formula, symmetry, theory, result
orthorhombic LiNa2Br3, Immm, r²SCAN+rVV10, electron mass (along b) 0.34 m_e; electron mass (along c) 0.34 m_e; electron mass (along a) 0.35 m_e
monoclinic NbLaO4, P2/c, r²SCAN, electron mass (at 40° from c) 1.4 m_e; electron mass (along b) 2.5 m_e; electron mass (at 40° from the normal to the bc plane) 2.8 m_e
orthorhombic GeO, Pbcm, r²SCAN+rVV10, electron mass (along c) 0.33 m_e; electron mass (along a) 0.62 m_e; electron mass (along b) 0.71 m_e
tetragonal Cd2GeSe4, I-4, r²SCAN+rVV10, electron mass (in the ab plane) 0.15 m_e; electron mass (along c) 0.16 m_e
triclinic HfNiCsS3, P-1, r²SCAN, electron mass (at 31° from [11−1]) 2.1 m_e; electron mass (at 24° from [1−11]) 3.8 m_e; electron mass (at 18° from b) 18 m_e
Ba3MnMo2O9, C2, r²SCAN+U, electron mass (along b) 0.66 m_e; electron mass (at 19° from [101]) 0.73 m_e
rhombohedral HfSrS3, R-3, r²SCAN+rVV10, electron mass (in the ab plane) 1.5 m_e; electron mass (along c) 0.78 m_e
monoclinic TiNa2Sb2Se6, C2/m, r²SCAN+rVV10, electron mass (along a) 2.3 m_e; electron mass (along b) 2.5 m_e; electron mass (normal to the ab plane) 18 m_e
C13H6F5N, P-1, r²SCAN+rVV10, electron mass (at 5° from [011]) 0.75 m_e; electron mass (at 14° from [01−1]) 1.9 m_e; electron mass (at 3° from the normal to the bc plane) 6.8 m_e
LiTlHgS2, C2/m, r²SCAN+rVV10, electron mass (along b) 0.25 m_e; electron mass (at 7° from a) 0.33 m_e; electron mass (at 7° from the normal to the ab plane) 1.4 m_e
monoclinic Mn2O3, C2/c, r²SCAN+U, electron mass (at 17° from the normal to the bc plane) 0.96 m_e; electron mass (at 17° from c) 4.8 m_e; electron mass (along b) 8.0 m_e
orthorhombic PdNaCsSb2, Cmcm, r²SCAN+rVV10, electron mass (along a) 0.62 m_e; electron mass (along c) 0.69 m_e; electron mass (along b) 1.0 m_e